Calculated properties

HSE06+D3 gives molybdenum diselenide (P-6m2) a magnetization M of 0.0 μB/atom.